Simulation summary

| crystal | space group | system | functional | remark | result | measured |
|---|---|---|---|---|---|---|
| ZnCu2GeTe3Se | P1 | P1 order with 42% unlike pairs | PBEsol | - | E_f -0.18 eV atom⁻¹ | - |
| InGa5P2Sb4 | P3m1 | - | PET-MAD-S 1.6+D3(BJ) (machine-learned potential) | - | E_f -0.21 eV atom⁻¹ | - |
| Sn2AgSe3 | Immm | -1% biaxial strain in the (001) plane | SevenNet-0 (machine-learned potential) | - | volume per atom 24.9 Å³/atom | - |
| Ni6Fe6CoMn3 | I4mm | -1.5% uniaxial strain along [001] | MEAM (force field) | - | strain energy 0.993 meV atom⁻¹; axial stress under uniaxial loading (tensile positive) -1.792 GPa | - |
| Cu3Pt6WMo2 | Cmmm | - | HSE06 | - | D(E) averaged from about 0.4 eV below to about 0.4 eV above E_F 0.408 states/eV per atom | - |
| Be2Zn5S7 | R3m | - | r2SCAN | - | incompressibility 82 GPa | - |
| Pb5SSe2Te2 | R3m | - | PBEsol | - | energy per atom referenced to the R-3m-ordered phase with 29% unlike pairs 0.000 meV atom⁻¹ | - |
| In2PdLaSi | I4mm | +3.6% shear strain between [001] and [100] | PET-OMat-S (machine-learned potential) | - | strain energy 3.697 meV atom⁻¹; shear stress τ 1.454 GPa | - |
| C6H4Br2S | P21/c | at 1.5 GPa | LDA | - | directional harmonic mean hole mass ⟨1/m_h*⟩⁻¹ 1.938 m₀ | - |
| NiAs-type BeTe | - | - | HSE06 | - | D(E) averaged from about 0.2 eV below to about 0.2 eV above E_F 0.091 states/eV per atom | - |
| CoCaS2O8 | C2/m | +1% uniaxial strain along [100] | BEEF-vdW | - | maximum local spin moment 2.666 μB | - |
| V2Sn | I4/mmm | +3% biaxial strain in the (001) plane | PET-MAD-S 1.6 (machine-learned potential) | - | strain energy 19.62 meV atom⁻¹; mean in-plane stress σ_∥ (positive = tensile) 6.220 GPa | - |
| VTaHf2Si4 | Pmm2 | - | r2SCAN | - | E_f -0.30 eV atom⁻¹ | - |
| Cu5Ag | P-62m | - | PET-MAD-S 1.6 (machine-learned potential) | - | G_VRH 43.04 GPa; Young's modulus E in the Hill approximation 116.1 GPa; elastic stiffness constant C11 185.7 GPa; elastic stiffness constant C12 106.4 GPa; elastic stiffness constant C13 86.17 GPa; elastic stiffness constant C33 220.2 GPa | - |
| Al2Zr2Sc4SiC | I4/mmm | -3.6% uniaxial strain along [100], other dimensions held | LDA | - | theoretical band gap 0.00 eV | - |
| PbCu2S2Te | Imm2 | - | PBEsol | - | volume per atom 22.9 Å³/atom | - |
| Zn3MgSTe3 | R3m | - | PBEsol | - | electron effective mass m* 0.14 m₀ | - |
| Pb2Cd3Se5 | Imm2 | - | PET-OMAD-S (machine-learned potential) | without LO-TO splitting | top zone-centre optical mode 190 cm-1 | - |
| TiCa4N4 | P-1 | - | HSE06 | - | theoretical band gap 2.48 eV | - |
| AlK3F6 | I4/mmm | - | HSE06 | - | E_f -3.22 eV atom⁻¹ | AlK3F6 (I41/a): formation enthalpy -3326.3 kJ/mol, or -3.4475 eV/atom (298 K) |
| FeY2C | Immm | +1% biaxial strain in the (001) plane | SOGGA | - | net spin moment 0.22 μB/atom | - |
| ZnNaSb | P4/nmm | -1.5% biaxial strain in the (001) plane | r2SCAN | - | D(E) averaged from about 0.2 eV below to about 0.2 eV above E_F 0.076 states/eV per atom; strain energy 2.943 meV atom⁻¹; mean in-plane stress σ_∥ (positive = tensile) -1.269 GPa | - |
| Sn3S3Se2Te | P3m1 | - | r²SCAN+D3(BJ) | - | volume per atom 25.5 Å³/atom | - |
| Zn6N | P-31m | - | MACE-MPA-0 (machine-learned potential) | - | volume per atom 14.1 Å³/atom | - |
| TlOsBr6 | R-3m | +1.5% uniaxial strain along [11-20], other dimensions held | r2SCAN | doubtful | electron effective mass m* 2.15 m₀ | - |
| W2Mo2S5Te3 | P3m1 | - | HSE06 | - | theoretical band gap 0.31 eV | - |
| Co4Ag3 | I4/mmm | on the lattice of Ir4Ag3 | HSE06 | - | theoretical band gap 0.00 eV | - |
| MnCs2F2Br4 | I4/mmm | - | r2SCAN | - | net spin moment 0.33 μB/atom | - |
| Ni4Cu3W | I4/mmm | - | OFR2 | - | D(E) averaged from about 0.2 eV below to about 0.2 eV above E_F 0.620 states/eV per atom | - |
| HfAl2SrO6 | R32 | - | LDA | - | E_f -3.47 eV atom⁻¹ | - |
| HfNa2BaSe4 | I-42m | - | PBEsol | - | electron effective mass m* 2.23 m₀ | - |
| AlInPAs | Pmm2 | at 6 GPa | GLLB-SC | - | theoretical lowest direct band-gap energy E_dir 2.345 eV | - |